Calculated properties

compound  symmetry  case  method  remark  net moment [μB/atom]
LaCoPtSi2  P4/nmm  -  DFT-r2SCAN  -  0.1
Mn$_{2}$Cl$_{2}$BrI  #8  ferromagnetic alignment  DFT-HSE06  -  1.7
Co$_{4}$HfSc$_{3}$  #47  ↑↓↑↓ spin stacking of (010) planes  DFT-r2SCAN  -  0.0
Mn$_{4}$Ta$_{2}$GeSi  #123  -  DFT-r2SCAN  doubtful: it relaxed to a cell whose proportions differ from the given one's by over 8%  1.0
TiKCs$_{2}$F$_{6}$  #225  -  rSCAN  -  0.1
PdCoCaGe$_{2}$  #119  -  SCAN+rVV10  -  0.2
Sn$_{2}$VS$_{3}$Te$_{2}$Se  #8  -  MS0  -  0.1
VTiHfSe$_{6}$  #8  uniaxially strained by +1.5% along [010]  HSE06+D3(BJ)  -  0.2
Cd$_{3}$Cr  #221  -  DFT-PBEsol  not the ground state  0.9
CdMnSc$_{2}$C  #123  -  DFT-HSE06  -  0.0
lead ferrotantalate  #123  -  rMS-RPBEl  not the ground state  0.5
HfMnF$_{6}$  #225  collinear uudd ordering  r2SCAN0  -  0.0